Computed values

LDA predicts that MgYZn2Ga (I-4m2) has a heat of formation of -0.38 eV/atom.
r²SCAN gives Zr4C2SbTe (P-6m2) a volume per atom of 18.2 A^3/atom.
TM gives K2MgZnSTe2 (Cm) a CBM effective mass of 0.24 m₀.
PET-OMAD-S (machine-learned potential) gives ZnTe (F-43m) (+2.25% shear strain between [110] and [001]) a directionally averaged lattice thermal conductivity κ_L at room temperature of 23.13 W m-1 K-1 and an isotopically pure lattice thermal conductivity κ_pure at room temperature, averaged over x, y and z of 24.13 W m-1 K-1. In experiments on unstrained ZnTe (cubic, F-43m), the thermal conductivity is 0.18 W/(cm K) (300 K).
r²SCAN+SOC gives LiAgZnSiSe3Te (P1) a volume per atom of 24.7 A^3/atom.
HSE06 gives Na2YAgI5Br (P1) a wavenumber of the lowest-lying optical phonon at the Brillouin zone centre (negative if imaginary) of 25.09 cm^-1.
AM05 predicts that AlNi2Cu3 (P6/mmm) has a heat of formation of 0.00 eV/atom.
HSEsol predicts that Ga5Al3N6As2 (P3m1) has a volume per atom of 13.2 A^3/atom.
PBEsol gives SiGeC3 (Cm) a hole effective mass (harmonic mean over directions) of 0.327 m₀ and a max. Γ phonon freq. (computed cell) of 934.4 cm^-1.
PBEsol predicts that TiAl3 (titanium trialuminide) (Pmmm) has an electron-phonon coupling constant λ of 0.289 and an electronic mean free path at room temperature of 7.529 nm.
WC gives Be3MgS2Se2 (R3m) (remark: doubtful: it includes the strain energy of another functional's geometry) a heat of formation of -0.97 eV/atom.
WC predicts that Hf2Cr3Pt (R-3m) has an electronic DOS in a window of about ±0.2 eV centered on the Fermi energy of 1.201 states/eV per atom.